## La2YFe3Si6 (C2/m), +3.38% shear strain between [100] and [010]
PET-OMAD-S (machine-learned potential) results
remark: without LO-TO splitting
maximum zone-center phonon frequency (no LO-TO splitting): 404 1/cm

## tetragonal AgKH₃ (No. 139)
PET-OMat-S (machine-learned potential) results
remark: without LO-TO splitting
maximum zone-center phonon frequency (no LO-TO splitting): 1455 1/cm

## B20 PtAl (P213), +2.4% uniaxial strain along [111]
MACE-MPA-0 (machine-learned potential) results
remark: without LO-TO splitting
maximum zone-center phonon frequency (no LO-TO splitting): 300 1/cm

## orthorhombic strontium trisulfide (SrS₃) (No. 41)
r2SCAN meta-GGA results
remark: without LO-TO splitting
maximum zone-center phonon frequency (no LO-TO splitting): 481 1/cm